Computed values

HSE06 hybrid DFT predicts that Al₄As₆In₄NP in I4̄2m (remark: doubtful: it includes the strain energy of another functional's geometry) has an energy of mixing from In2Al2PAs3 and In2Al2NAs3 in the P-4m2 structure of -6.770 meV/atom.